DFT results

Ba1 Br1 Cl1 O6 (Cc), biaxially strained by +2.4% in the (010) plane
functional: GGA-PBEsol
longest Ba–X distance (X = first-shell neighbor): 3.023 angstrom
strain component in the direction normal to (010): -3.321 %

ordered Ba₀.₅Sr₀.₅Ga₄ (C2/m), uniaxial strain ∥ [100]: -1%
functional: GGA-PBE
longest Ba–X distance (X = first-shell neighbor): 3.561 angstrom
mean transverse normal strain: 0.302 %

barium lead zirconium oxide BaPbZr₂O₆ (Pmm2), biaxially strained by +3% in the (010) plane
functional: GGA-PBE
longest Ba–X distance (X = first-shell neighbor): 3.244 angstrom
strain component in the direction normal to (010): -1.817 %

barium strontium titanium oxide BaSr₂Ti₃O₉ (Cmmm), biaxially strained by +1% in the (001) plane
functional: GGA-PBEsol
longest Ba–X distance (X = first-shell neighbor): 2.853 angstrom
strain component in the direction normal to (001): -0.610 %